LaNiGe (P4/nmm) / BLYP (remark: doubtful: it includes the strain energy of another functional's geometry) / formation enthalpy -0.58 eV per atom
HfTa3Mn8 (P3m1) / r2SCAN (remark: doubtful) / formation enthalpy -0.09 eV per atom
Ba6PdN (C2/m) / BEEF-vdW (remark: doubtful: it includes the strain energy of another functional's geometry) / formation enthalpy -0.31 eV per atom
Cd2Zn2Se3Te (R3m) / r2SCAN / formation enthalpy -0.71 eV per atom
γ-indium monoselenide (R3m) / PET-MAD-S 1.6+D3(BJ) (machine-learned potential) / formation enthalpy -0.67 eV per atom [measured: formation enthalpy = -118 kJ/mol (rhombohedral, 298 K)]
Ta4Pt4AlIn3 (P-43m) / PBEsol / formation enthalpy -0.45 eV per atom
CuBi (Pmma) / BEEF-vdW (remark: doubtful: it includes the strain energy of another functional's geometry) / formation enthalpy 0.08 eV per atom
Mg4Au6InHg (P2/m) / PBEsol / formation enthalpy -0.44 eV per atom
CuSnSbSe3 (P21/m) / SCAN+rVV10 (remark: doubtful: it includes the strain energy of another functional's geometry) / formation enthalpy -0.22 eV per atom
LuHCl (R-3m), ultrathin sheet, 1 layer thick / HSE06+D3(BJ) (remark: doubtful: it includes the strain energy of another functional's geometry) / formation enthalpy -1.54 eV per atom
Sc8CoAu5Cu2 (I4/mmm) / PBEsol / formation enthalpy -0.61 eV per atom
ordered TaW0.5Mo0.5 (P4mm) / PET-OMAD-S (machine-learned potential) / formation enthalpy -0.09 eV per atom
PdTa2Te6 (C2/m) / rVV10 / formation enthalpy -0.26 eV per atom
CsAc2F7 (Cmmm) / r2SCAN+SOC (remark: doubtful: it includes the strain energy of another functional's geometry) / formation enthalpy -4.13 eV per atom
Ta4InC3 (P6_3/mmc) / r2SCAN-L (remark: doubtful: it includes the strain energy of another functional's geometry) / formation enthalpy -0.58 eV per atom
Ti2PtSe6 (P-31m) / r2SCAN (remark: doubtful: it includes the strain energy of another functional's geometry) / formation enthalpy -0.96 eV per atom